Simulation summary

compound  space group  method  remark  result
monolayer GaSe on Cu(111)  -  r2SCAN+rVV10 with HSE06 band edges  this method failed a lab check: a barrier's change between two contacts, against spectra  n-type Schottky barrier 0.687 eV; p-type Schottky barrier 2.30 eV
Ti3NbC3H  R3m  DFT (r2SCAN)  -  average volume per atom 10.4 A^3/atom